DFT results

- PbHg2ZnTe4 [P-4m2]: PET-OMat-S (machine-learned potential) average volume per atom 37.6 A^3/atom